Simulation summary

Crystal  Case  Theory  Remark  Δφbn (positive if EWF rises) [eV]
Al on Zr's site in a stack of monoclinic ZrO2(010) between TiN(001) electrodes with 5.5 more O per nm²  3.4 Å from the electrode's outer plane at interface 1, in the monoclinic ZrO2, at a site bonded to 7 O, 9.2×10¹³ per cm²  HSE06  one site in one model; the defect moves or rebonds away from this site; includes a wider rearrangement of the stack; only its sign was checked against measurements  0.03
Al_Ti in the TiN(111)–m-HfO2(001)–TiN(111) capacitor stack  in the electrode's outer plane at interface 1, at a site bonded to 1 Hf + 3 N + 1 O, 6.3×10¹³ per cm²  LAK  one site in one model; only its sign was checked against measurements  -0.01
N vacancy in a stack of orthorhombic Hf0.5Zr0.5O2 between TiN(111) electrodes with 5.6 more O per nm²  3.5 Å inside the electrode from interface 1, at a site bonded to 6 Ti, 6.3×10¹³ per cm²  HSE06  one site in one model; run without spin; only its sign was checked against measurements  -0.03
substitutional H on the O site in a W(110)/monoclinic HfO2(010)/W(110) stack with 5.6 excess O atoms per nm²  1.8 Å from the electrode's outer plane at interface 1, at a site bonded to 2 Hf + 2 W, 9.4×10¹³ per cm²  r2SCAN  one site in one model; includes a wider rearrangement of the stack; another form of the defect shifts it differently; only its sign was checked against measurements  0.28